Calculated properties

NiCo (R3̄m)
functional: r²SCAN
net magnetic moment: 1.27 μB per atom
measured: NiCo (Fm-3m): saturation moment per atom 1.2 μB (extrapolated to 0 K and infinite field, magnetic induction)

Sc2CuGa3 (P3m1), (11-20) surface, 10.5 Å film
functional: HISS
density of states within about 0.2 eV of the Fermi level: 0.301 states/eV per atom

monoclinic MoZnO₄, Hg_Zn defect, substituted fraction x = 1/4
functional: r²SCAN+D3(BJ)-ATM
substitution energy: 3.14 eV

WSrO₄ (C2/c), Au_W defect, substituted fraction x = 1/4
functional: LDA
net spin moment of the cell: 3 μB
largest spin moment on one atom: 0.637 μB

K7NbAs4 (Pmn21), neutral K vacancy (3-fold site), 24-atom cell, from the pure elements
functional: r²SCAN+D3(BJ)
remark: doubtful: it includes the strain energy of another functional's geometry
formation energy: 1.57 eV

SnZn₃Si₂O₉ (C2)
functional: mBJ
mean electron effective mass: 0.60 electron masses

Al₃RhIr₂Hf₃ (P6̄2m), (101̄0) surface, 12.4 Å slab
functional: MS-PBEl
remark: doubtful: it includes the strain energy of another functional's geometry
surface energy: 2.34 J/m²

InSbSSe2, sheet
functional: HSE12
remark: doubtful
ionization potential: 5.93 eV

Sn₃Y, (111) slab, thickness: approx. 11 Å
functional: GGA-PBEsol
work function: 3.92 eV

Nb₅Se₄ (I4/m), vanadium on the niobium site (7-fold site), substituted fraction x = 1/15
functional: GGA-PBEsol
density of states within about 0.4 eV of the Fermi level: 0.580 states/eV per atom

SrCsN₉ (C2/c), C_N defect (site 2 of 5), substituted fraction x = 1/36
functional: GGA-PBEsol
substitution energy: 2.96 eV

anti-NiAs-type NbN, Pd_Nb defect, substituted fraction x = 1/18
functional: r²SCAN
density of states within about 0.4 eV of the Fermi level: 0.212 states/eV per atom

Ra2Na3AgSi2S8 (P2)
functional: PET-MAD-S 1.6 (machine-learned potential)
volume: 25.2 Å³ per atom

MnMoNbTa (P4mm), (110) surface, 6.6 Å slab
functional: r²SCAN+rVV10
remark: doubtful: the cells may be in different spin or electronic states, so their differences needn't come from the stated change
surface energy: 2.80 J/m²

Al₂Rh₄FeMn (P4/mmm), Zn_Rh defect, substituted fraction x = 1/16
functional: r²SCAN
substitution energy: 1.64 eV

Bi₂MgO₆ (P4₂/mnm), As_Bi defect, 25% As-doped
functional: r²SCAN
lattice constant a: 4.737 Å
lattice constant c: 9.510 Å
mean distance from the doped site to its 6 nearest neighbours: 1.860 Å
change in volume per atom: -6.773 %